DFT results

SrIn2Al2 (space group I4/mmm, #139) / DFT-r2SCAN / electron occupation of the 5s subshell per indium atom: 1.1 / normalized first moment of the occupied In 5s projected density of states about EF: -6.54 eV / electron occupation of the 5p subshell per indium atom: 2.6 / normalized first moment of the occupied In 5p projected density of states about EF: -3.03 eV / electron occupation of the 3p subshell per aluminum atom: 2.1 / normalized first moment of the occupied Al 3p projected density of states about EF: -3.49 eV
C14H10ClN3O3S (space group P-1, #2) / r2SCAN+rVV10 / electron occupation of the 2p subshell per nitrogen atom: 3.0 / occupied N 2p band center relative to the valence band maximum: -6.60 eV / electron occupation of the 3p subshell per sulfur atom: 4.4 / occupied S 3p band center relative to the valence band maximum: -1.14 eV / electron occupation of the 3p subshell per chlorine atom: 5.1 / occupied Cl 3p band center relative to the valence band maximum: -3.15 eV
WO3N2H4 (space group P3221, #154) / r2SCAN+U+rVV10 / electron occupation of the 5d subshell per tungsten atom: 3.1 / occupied W 5d band center relative to the valence band maximum: -3.77 eV / electron occupation of the 2p subshell per oxygen atom: 4.8 / occupied O 2p band center relative to the valence band maximum: -2.35 eV / electron occupation of the 2p subshell per nitrogen atom: 3.8 / occupied N 2p band center relative to the valence band maximum: -5.09 eV
Ag2CoI4 (space group I-42m, #121) / r2SCAN+U+rVV10 / electron occupation of the 4d subshell per silver atom: 9.9 / occupied Ag 4d band center relative to the valence band maximum: -2.74 eV / electron occupation of the 3d subshell per cobalt atom: 7.3 / occupied Co 3d band center relative to the valence band maximum: -4.05 eV / electron occupation of the 5p subshell per iodine atom: 5.5 / occupied I 5p band center relative to the valence band maximum: -2.13 eV
TiV3W2 (space group P-3m1, #164) / DFT-r2SCAN / electron occupation of the 3d subshell per titanium atom: 2.8 / normalized first moment of the occupied Ti 3d projected density of states about EF: -1.24 eV / electron occupation of the 3d subshell per vanadium atom: 4.0 / normalized first moment of the occupied V 3d projected density of states about EF: -1.72 eV / electron occupation of the 5d subshell per tungsten atom: 5.1 / normalized first moment of the occupied W 5d projected density of states about EF: -2.37 eV
Nd7O5(SeO3)4Cl3 (space group P-1, #2) / DFT-r2SCAN / electron occupation of the 2p subshell per oxygen atom: 4.9 / occupied O 2p band center relative to the valence band maximum: -2.15 eV
YbPuGe2O7 (space group C2) / r2SCAN+U / electron occupation of the 2p subshell per oxygen atom: 4.9 / normalized first moment of the occupied O 2p projected density of states about EF: -4.49 eV
CrFe3Rh12 (space group P4/mmm, #123) / DFT-r2SCAN / electron occupation of the 3d subshell per chromium atom: 4.9 / normalized first moment of the occupied Cr 3d projected density of states about EF: -2.34 eV / electron occupation of the 3d subshell per iron atom: 6.4 / normalized first moment of the occupied Fe 3d projected density of states about EF: -3.55 eV / electron occupation of the 4d subshell per rhodium atom: 8.2 / normalized first moment of the occupied Rh 4d projected density of states about EF: -2.88 eV
Rb3Cd2Cl2F5 (space group I4/mmm) / DFT-r2SCAN / electron occupation of the 4p subshell per rubidium atom: 6.0 / occupied Rb 4p band center relative to the valence band maximum: -8.03 eV / electron occupation of the 4d subshell per cadmium atom: 10 / occupied Cd 4d band center relative to the valence band maximum: -5.54 eV / electron occupation of the 3p subshell per chlorine atom: 5.7 / occupied Cl 3p band center relative to the valence band maximum: -0.63 eV
HfNiAl2 (space group Cmcm) / DFT-r2SCAN / electron occupation of the 5d subshell per hafnium atom: 3.1 / normalized first moment of the occupied Hf 5d projected density of states about EF: -2.68 eV / electron occupation of the 3d subshell per nickel atom: 8.9 / normalized first moment of the occupied Ni 3d projected density of states about EF: -2.76 eV / electron occupation of the 3p subshell per aluminum atom: 2.4 / normalized first moment of the occupied Al 3p projected density of states about EF: -3.73 eV
Ba9In4H (space group I4/m) / DFT-r2SCAN / electron occupation of the 1s subshell per hydrogen atom: 1.6 / normalized first moment of the occupied H 1s projected density of states about EF: -3.97 eV
Rb3K3PuI8 (space group R-3m, #166) / r2SCAN+U / electron occupation of the 4p subshell per rubidium atom: 6.0 / occupied Rb 4p band center relative to the valence band maximum: -13.03 eV / electron occupation of the 3p subshell per potassium atom: 6.0 / occupied K 3p band center relative to the valence band maximum: -15.88 eV / electron occupation of the 6d subshell per plutonium atom: 1.4 / electron occupation of the 5f subshell per plutonium atom: 6.0
ScZrGa (space group I4mm) / DFT-r2SCAN / electron occupation of the 4p subshell per gallium atom: 2.4 / normalized first moment of the occupied Ga 4p projected density of states about EF: -2.50 eV
YFe9Al2 (space group P4/mbm, #127) / DFT-r2SCAN / electron occupation of the 4d subshell per yttrium atom: 2.3 / normalized first moment of the occupied Y 4d projected density of states about EF: -2.34 eV / electron occupation of the 3d subshell per iron atom: 6.7 / normalized first moment of the occupied Fe 3d projected density of states about EF: -2.67 eV / electron occupation of the 3p subshell per aluminum atom: 2.7 / normalized first moment of the occupied Al 3p projected density of states about EF: -3.32 eV
CaLaON (space group R3m, #160) / DFT-r2SCAN / electron occupation of the 2p subshell per nitrogen atom: 4.2 / occupied N 2p band center relative to the valence band maximum: -0.43 eV
CeCoCd (space group Cmcm, #63) / DFT-r2SCAN / electron occupation of the 5d subshell per cerium atom: 2.9 / normalized first moment of the occupied Ce 5d projected density of states about EF: -2.31 eV / electron occupation of the 4f subshell per cerium atom: 1.1 / normalized first moment of the occupied Ce 4f projected density of states about EF: -1.12 eV / electron occupation of the 3d subshell per cobalt atom: 7.9 / normalized first moment of the occupied Co 3d projected density of states about EF: -1.83 eV
SrNiPt (space group P63/mmc, #194) / DFT-r2SCAN / electron occupation of the 3d subshell per nickel atom: 8.9 / normalized first moment of the occupied Ni 3d projected density of states about EF: -1.18 eV / electron occupation of the 5d subshell per platinum atom: 9.3 / normalized first moment of the occupied Pt 5d projected density of states about EF: -2.94 eV
MnNi3Pt12 (space group P4/mmm) / DFT-r2SCAN / electron occupation of the 3d subshell per manganese atom: 5.4 / normalized first moment of the occupied Mn 3d projected density of states about EF: -3.07 eV / electron occupation of the 3d subshell per nickel atom: 8.7 / normalized first moment of the occupied Ni 3d projected density of states about EF: -1.98 eV / electron occupation of the 5d subshell per platinum atom: 9.0 / normalized first moment of the occupied Pt 5d projected density of states about EF: -3.61 eV
ScRhZn4 (space group F-43m) / DFT-r2SCAN / electron occupation of the 3d subshell per scandium atom: 2.2 / occupied Sc 3d band center relative to the valence band maximum: -2.45 eV / electron occupation of the 4d subshell per rhodium atom: 8.6 / occupied Rh 4d band center relative to the valence band maximum: -2.53 eV / electron occupation of the 3d subshell per zinc atom: 10 / occupied Zn 3d band center relative to the valence band maximum: -8.04 eV
C10H4F2O2S (space group Pnma, #62) / r2SCAN+rVV10 / electron occupation of the 3p subshell per sulfur atom: 3.6 / occupied S 3p band center relative to the valence band maximum: -3.72 eV / electron occupation of the 2p subshell per fluorine atom: 5.2 / occupied F 2p band center relative to the valence band maximum: -6.60 eV
Ba2RhAuGe (space group P4/nmm) / DFT-r2SCAN / electron occupation of the 5p subshell per barium atom: 6.0 / normalized first moment of the occupied Ba 5p projected density of states about EF: -14.22 eV / electron occupation of the 4d subshell per rhodium atom: 8.4 / normalized first moment of the occupied Rh 4d projected density of states about EF: -2.90 eV / electron occupation of the 5d subshell per gold atom: 9.8 / normalized first moment of the occupied Au 5d projected density of states about EF: -4.98 eV
YTiNi (space group P4/nmm) / DFT-r2SCAN / electron occupation of the 4d subshell per yttrium atom: 2.2 / normalized first moment of the occupied Y 4d projected density of states about EF: -1.42 eV / electron occupation of the 3d subshell per titanium atom: 2.9 / normalized first moment of the occupied Ti 3d projected density of states about EF: -1.61 eV / electron occupation of the 3d subshell per nickel atom: 8.8 / normalized first moment of the occupied Ni 3d projected density of states about EF: -2.37 eV
RbKRhF6 (space group P3m1, #156) / DFT-r2SCAN / electron occupation of the 2p subshell per fluorine atom: 5.6 / occupied F 2p band center relative to the valence band maximum: -3.53 eV
PbRe2O6 (space group R-3m, #166) / DFT-r2SCAN / electron occupation of the 2p subshell per oxygen atom: 4.9 / normalized first moment of the occupied O 2p projected density of states about EF: -5.52 eV